Simulation summary

PBEsol gives a Hf(Zr) center in NZr in Immm (under +3% of biaxial strain in the (110) plane, 6.25% Hf) an electronic density of states near the Fermi level (within about 0.4 eV) of 0.317 states/eV per atom. PBE predicts that Ge2PdPt in Pmn2_1 has an electronic density of states near the Fermi level (within about 0.4 eV) of 0.276 states/eV per atom. PBEsol predicts that TiRuO4 in P-421m has an electronic density of states near the Fermi level (within about 0.4 eV) of 0.493 states/eV per atom. LDA gives a neutral Ta vacancy (site 3 of 3) in TiTa3Nb2C3 in Cm (27-atom cell) an electronic density of states near the Fermi level (within about 0.4 eV) of 0.581 states/eV per atom. PBEsol predicts that ordered Zr0.5Ti0.5Si2 in Pm has an electronic density of states near the Fermi level (within about 0.4 eV) of 0.271 states/eV per atom. PBE gives a neutral V(C) center (site 3 of 4) in ordered Ta0.875Nb0.125C in C2/m (32-atom cell) an electronic density of states near the Fermi level (within about 0.4 eV) of 0.344 states/eV per atom. r²SCAN+SOC predicts that Si2CGe in P3m1 has an electronic density of states near the Fermi level (within about 0.4 eV) of 0.159 states/eV per atom. optB88-vdW predicts that AsB6N3P2 in Cm has an electronic density of states near the Fermi level (within about 0.4 eV) of 0.026 states/eV per atom.